{"compound": "TaMoB", "space_group": "Cmcm", "method": "r²SCAN", "remark": "metallic, and in good metals electrons carry most of the heat", "Pugh ratio (K/G)": 1.61, "longitudinal wave speed c_L [km s⁻¹]": 6.48, "shear wave velocity [km s⁻¹]": 3.77, "average sound velocity [km s⁻¹]": 4.19, "θ_D [K]": 533, "minimum lattice thermal conductivity κ_min [W/m·K]": 1.4}
{"compound": "Ba₃Pt₇Cu₂", "space_group": "R3̄m", "method": "r²SCAN", "remark": "metallic, and in good metals electrons carry most of the heat", "Pugh ratio (K/G)": 2.63, "longitudinal wave speed c_L [km s⁻¹]": 3.74, "shear wave velocity [km s⁻¹]": 1.88, "average sound velocity [km s⁻¹]": 2.11, "θ_D [K]": 233, "minimum lattice thermal conductivity κ_min [W/m·K]": 0.57}
{"compound": "Sr₂CaAl₂Ge₂", "space_group": "Immm", "method": "r²SCAN", "remark": "metallic, and in good metals electrons carry most of the heat", "Pugh ratio (K/G)": 1.44, "longitudinal wave speed c_L [km s⁻¹]": 4.90, "shear wave velocity [km s⁻¹]": 2.94, "average sound velocity [km s⁻¹]": 3.25, "θ_D [K]": 322, "minimum lattice thermal conductivity κ_min [W/m·K]": 0.66}
{"compound": "InBi2", "space_group": "P6/mmm", "method": "r2SCAN+rVV10", "remark": "metallic, and in good metals electrons carry most of the heat", "Pugh ratio (K/G)": 6.30, "longitudinal wave speed c_L [km s⁻¹]": 2.46, "shear wave velocity [km s⁻¹]": 0.89, "average sound velocity [km s⁻¹]": 1.01, "θ_D [K]": 96, "minimum lattice thermal conductivity κ_min [W/m·K]": 0.24}
{"compound": "Rh₄Ir", "space_group": "I4/m", "method": "r²SCAN", "remark": "metallic, and in good metals electrons carry most of the heat", "Pugh ratio (K/G)": 1.70, "longitudinal wave speed c_L [km s⁻¹]": 6.10, "shear wave velocity [km s⁻¹]": 3.50, "average sound velocity [km s⁻¹]": 3.89, "θ_D [K]": 482, "minimum lattice thermal conductivity κ_min [W/m·K]": 1.3}
{"compound": "Cr₃MnRh₄", "space_group": "I4/mmm", "method": "r²SCAN", "remark": "metallic, and in good metals electrons carry most of the heat", "Pugh ratio (K/G)": 1.89, "longitudinal wave speed c_L [km s⁻¹]": 5.73, "shear wave velocity [km s⁻¹]": 3.19, "average sound velocity [km s⁻¹]": 3.55, "θ_D [K]": 443, "minimum lattice thermal conductivity κ_min [W/m·K]": 1.2}
{"compound": "SrZnP₂", "space_group": "Pnma", "method": "r²SCAN", "remark": "metallic, and in good metals electrons carry most of the heat", "Pugh ratio (K/G)": 1.51, "longitudinal wave speed c_L [km s⁻¹]": 5.14, "shear wave velocity [km s⁻¹]": 3.05, "average sound velocity [km s⁻¹]": 3.37, "θ_D [K]": 364, "minimum lattice thermal conductivity κ_min [W/m·K]": 0.82}
{"compound": "MnCoIrGa", "space_group": "F4̄3m", "method": "r²SCAN", "remark": "metallic, and in good metals electrons carry most of the heat", "Pugh ratio (K/G)": 2.19, "longitudinal wave speed c_L [km s⁻¹]": 5.04, "shear wave velocity [km s⁻¹]": 2.68, "average sound velocity [km s⁻¹]": 3.00, "θ_D [K]": 378, "minimum lattice thermal conductivity κ_min [W/m·K]": 1.0}
{"compound": "SrPdTeO₆", "space_group": "P312", "method": "r²SCAN", "Pugh ratio (K/G)": 2.18, "longitudinal wave speed c_L [km s⁻¹]": 5.57, "shear wave velocity [km s⁻¹]": 2.97, "average sound velocity [km s⁻¹]": 3.32, "θ_D [K]": 409, "minimum lattice thermal conductivity κ_min [W/m·K]": 1.1}
{"compound": "V₆IrSb", "space_group": "Pm3̄", "method": "r²SCAN", "remark": "metallic, and in good metals electrons carry most of the heat", "Pugh ratio (K/G)": 2.22, "longitudinal wave speed c_L [km s⁻¹]": 6.13, "shear wave velocity [km s⁻¹]": 3.25, "average sound velocity [km s⁻¹]": 3.63, "θ_D [K]": 447, "minimum lattice thermal conductivity κ_min [W/m·K]": 1.2}
{"compound": "C₁₇H₂₀F₂N₄O₃S", "space_group": "P1", "method": "r2SCAN+rVV10", "Pugh ratio (K/G)": 2.06, "longitudinal wave speed c_L [km s⁻¹]": 3.94, "shear wave velocity [km s⁻¹]": 2.14, "average sound velocity [km s⁻¹]": 2.38, "θ_D [K]": 344, "minimum lattice thermal conductivity κ_min [W/m·K]": 1.1}
{"compound": "C₈H₈HoNO₉", "space_group": "P1̄", "method": "r2SCAN+rVV10", "Pugh ratio (K/G)": 2.00, "longitudinal wave speed c_L [km s⁻¹]": 4.42, "shear wave velocity [km s⁻¹]": 2.42, "average sound velocity [km s⁻¹]": 2.70, "θ_D [K]": 378, "minimum lattice thermal conductivity κ_min [W/m·K]": 1.1}